* ScBi$_3$Se$_4$Te$_2$ (#8): B3LYP computed electronic band gap 1.44 eV
* Na$_4$NiO$_4$ (#12): SCAN+rVV10 total magnetic moment per atom 0.22 μ_B/atom
* SrGeS$_2$ (#123): PET-OMat-S (machine-learned potential) bulk modulus B$_0$ 54 GPa
* CoCu$_5$Al (#107): PBEsol formation energy 0.02 eV/atom
* LaFCl$_2$ (#160), pressure: 4 GPa: rev-vdW-DF2 hole conductivity effective mass (directional harmonic mean) 0.891 m_e
* C$_{18}$H$_{10}$Cl$_2$O$_2$Se$_2$ (#2), pressure: 4 GPa: MACE-MPA-0+D3(BJ) (machine-learned potential) cell volume per atom 10.1 Å³ per atom
* K2TiBr4I2 (C2/m): r2SCAN cell volume per atom 34.9 Å³ per atom
* Ti$_4$Ru$_5$Al (#123): r2SCAN formation energy -0.86 eV/atom
* dhcp Al (#194), under biaxial strain of +2.25% in the (0001) plane, other dimensions fixed: MS2 computed electronic band gap 0.00 eV; vs lab value: unstrained Al (phase not stated): band gap 0 eV (a metal, no gap)
* Ti$_3$Mo$_2$Ru$_5$ (#123): PBEsol bulk modulus B$_0$ 260 GPa
* Ti$_2$MoRh (#225): vdW-DF3-opt1 computed electronic band gap 0.00 eV
* In$_3$Al$_3$P$_4$As$_2$ (#156), under biaxial strain of +1% in the (0001) plane: HSE06 cell volume per atom 24.1 Å³ per atom